ScGa2AlN4 [P-42m, No. 111] was studied in DFT-PBEsol, where its mean electron mass equals 0.27 m_e.
ordered Cd0.75Mg0.25S [P-4m2, No. 115] was studied in DFT-PBE, where its mean electron mass equals 0.16 m_e.
Within MS2, cubic caesium silver antimony chloride (pressurized to 2 GPa) is found to have a mean electron mass of 0.36 m_e.
Within PBE+D3(BJ), cubic indium(III) phosphide [F-43m, No. 216] (-2.4% [111] uniaxial strain) is found to have a mean electron mass of 0.05 m_e. In the lab, unstrained InP (F-43m) shows an electron mass of 0.077 m_e (at Γ).
InGa2AlP4 [P-4m2, No. 115] was studied in PBE+D4, where its mean electron mass equals 0.19 m_e.
NaBiSe2 [R-3m] was studied in rSCAN, where its mean electron mass equals 0.20 m_e.
Within DFT-PBE, calcium diiodide (CaI2) [Pnnm, No. 58] is found to have a mean electron mass of 0.68 m_e.
Within SCAN, 3C-SiC [F-43m] (+3% biaxial strain in the (110) plane, other dimensions held) is found to have a mean electron mass of 0.30 m_e. As measured, unstrained SiC (zincblende, F-43m) has an electron mass of 0.31 m_e.
Within DFT-PBEsol, rock-salt BaO [Fm-3m] is found to have a mean electron mass of 0.49 m_e. In experiments on BaO (phase not stated), the electron mass is 0.59 m_e (600 K, Hall mobility).
Within RPBE, Sr2ZnN2 [I4/mmm] is found to have a mean electron mass of 0.36 m_e.
Within DFT-r2SCAN, GaB2N2P [I-4m2, No. 119] ((001) in-plane biaxial strain of +3.6%, no out-of-plane cell relaxation) is found to have a mean electron mass of 0.43 m_e.
zinc-blende boron monophosphide was studied in GFN1-xTB (tight binding), where its mean electron mass equals 0.52 m_e. As measured, BP (F-43m) has an electron mass of 0.67 m_e (zincblende, 300 K).
perovskite potassium trifluorozincate [Pm-3m, No. 221] was studied in DFT-PBEsol, where its mean electron mass equals 0.44 m_e.
Within DFT-PBEsol, hexagonal Li3P [P63/mmc] (+2% biaxial strain in the (11-20) plane, other dimensions held) is found to have a mean electron mass of 0.30 m_e.
Within DFT-r2SCAN, GaAlN2 [R3m] is found to have a mean electron mass of 0.24 m_e.
rock-salt strontium sulphide (+0.75% biaxial strain parallel to (001)) was studied in DFT-PBE (remark: doubtful), where its mean electron mass equals 0.42 m_e.
GaAl2P2As [P3m1] was studied in rSCAN, where its mean electron mass equals 0.34 m_e.
NaMgAs [P4/nmm, No. 129] (+2% biaxial strain parallel to (001)) was studied in DFT (LDA), where its mean electron mass equals 0.11 m_e.
potassium bromide (KBr) [Fm-3m, No. 225] (keeping the RbBr lattice) was studied in DFT-r2SCAN, where its mean electron mass equals 0.42 m_e. In experiments on unstrained KBr (rock salt, Fm-3m), the electron mass is 0.71 m_e (polaron mass).
Ca4S3O [Pm-3m, No. 221] was studied in DFT-PBEsol, where its mean electron mass equals 0.41 m_e.
rock-salt BaTe [Fm-3m] (-2% biaxial strain in the (110) plane) was studied in DFT-PBEsol (remark: doubtful), where its mean electron mass equals 0.34 m_e.
Within DFT (LDA), CuScO2 [R-3m] (on the lattice of CuInO2) is found to have a mean electron mass of 0.73 m_e.
Within DFT-PBE, ordered Cd0.5Zn0.5Te [R3m, No. 160] is found to have a mean electron mass of 0.06 m_e.
cubic lithium sulphide ((111) in-plane biaxial strain of +2.4%, no out-of-plane cell relaxation) was studied in AM05, where its mean electron mass equals 0.41 m_e.